DFT results

According to PBEsol, wurtzite Al0.75Sc0.25N with Y on 8.33% of the cation sites (stress-free, one quasi-random Al32Sc12Y4N48 cell, single domain) (remark: the same calculation in r2SCAN+rVV10 missed its lab check) has a piezoelectric constant d33 of 23.9 pm/V, a piezoelectric constant d31 of -9.0 pm/V, a piezoelectric constant d15 of -3.4 pm/V and a piezoelectric constant d33,f of a clamped film (along c) of 12.61 pm/V.
At the r²SCAN level, wz-Ga₀.₇₅Sc₀.₂₅N with a cation-site La concentration of 4.17% (single-domain, fully relaxed Ga₃₄Sc₁₂La₂N₄₈ supercell, one special quasi-random structure) (remark: the same calculation in r2SCAN+rVV10 missed its lab check) shows a piezoelectric constant d33 of 9.9 pm/V, a piezoelectric constant d31 of -4.0 pm/V, a piezoelectric constant d15 of -4.2 pm/V and a piezoelectric constant d33,f of a clamped film (along c) of 6.23 pm/V.